When wurtzite GaN with Dy on 33.3% of the cation sites (stress-free, one quasi-random Ga32Dy16N48 cell, lowest unconstrained path found for polarization reversal in 48 formula units) is calculated with DFT-PBEsol (remark: not checked against measurements), the activation barrier for ferroelectric switching is 54.5 meV per formula unit.
When Pca2₁ Hf$_{0.5}$Zr$_{0.5}$O$_2$ with 3.12% Ga on cation sites and 1.56% F on anion sites (stress-free, one quasi-random Zr16Hf15GaO63F cell, uniform polarization reversal through the tetragonal structure) is calculated with DFT-PBEsol (remark: not checked against measurements), the activation barrier for ferroelectric switching is 50.5 meV per formula unit, the energy of the switched state relative to the initial state, with the dopant sites unchanged is 10.6 meV per formula unit and the half of the polarisation reversal 2P_s along the c-axis is 51.1 μC/cm2.
We ran HSE06 on r2SCAN+rVV10 geometries on Y-substituted polar orthorhombic Hf$_{0.5}$Zr$_{0.5}$O$_2$ with Y on 6.25% of cation sites and 1.56% of the O sites vacant to compensate it ((111) film at -3% biaxial strain, one quasi-random Hf15Zr15Y2O63 cell, uniform polarization reversal through the tetragonal structure) (remark: not checked against measurements) and found that its activation barrier for ferroelectric switching is 27.9 meV per formula unit.
When Pca2_1 Hf$_{0.5}$Zr$_{0.5}$O$_2$:(La,Ge) with 12.5% La and 6.25% Ge on the cation sublattice and 3.12% charge-compensating V_O on the O sublattice (stress-free, one quasi-random Hf13Zr13La4Ge2O62 cell, lowest unconstrained path found for polarization reversal in 32 formula units) is calculated with DFT (LDA) (remark: not checked against measurements), the activation barrier for ferroelectric switching is 89.2 meV per formula unit.
When Pca2_1 HfO$_2$:(Gd,Ce) with 6.25% Gd and 3.12% Ce on the cation sublattice and 1.56% charge-compensating V_O on the O sublattice (stress-free, one quasi-random Hf29Gd2CeO63 cell, lowest unconstrained path found for polarization reversal in 32 formula units) is calculated with r2SCAN+rVV10 (remark: not checked against measurements), the activation barrier for ferroelectric switching is 54.4 meV per formula unit.
When Pca2₁ HfO$_2$ ((101) film at -2% biaxial strain, uniform polarization reversal with the polar and spacer layers swapping roles) is calculated with r2SCAN+rVV10 (remark: not checked against measurements), the activation barrier for ferroelectric switching is 50.5 meV per formula unit, the half of the polarisation reversal 2P_s along the c-axis is 58.0 μC/cm2 and the spontaneous polarisation normal to the film surface, P$_s$,⊥ is 42.5 μC/cm2.
We ran DFT-PBEsol on Sc-substituted polar orthorhombic Hf$_{0.5}$Zr$_{0.5}$O$_2$ with Sc on 6.25% of cation sites and 1.56% of the O sites vacant to compensate it ((001) film at -3% biaxial strain, one quasi-random Hf15Zr15Sc2O63 cell, uniform polarization reversal with the polar and spacer layers swapping roles) (remark: not checked against measurements) and found that its activation barrier for ferroelectric switching is 54.4 meV per formula unit, its energy of the switched state relative to the initial state, with the dopant sites unchanged is 20.8 meV per formula unit and its half of the polarisation reversal 2P_s along the c-axis is 58.8 μC/cm2.
When Pca2_1 Hf$_{0.5}$Zr$_{0.5}$O$_2$:(Y,Ce) with 6.25% Y and 3.12% Ce on the cation sublattice and 1.56% charge-compensating V_O on the O sublattice (stress-free, one quasi-random Zr15Hf14Y2CeO63 cell, uniform polarization reversal with oxygen crossing the cation planes, through Pbcm) is calculated with HSE06 on r2SCAN+rVV10 geometries (remark: not checked against measurements), the activation barrier for ferroelectric switching is 172.0 meV per formula unit.